DFT results

At the DFT (PBEsol) level, AuSbSe (space group C2/m) (at 6 GPa) shows a theoretical band gap of 0.0 eV.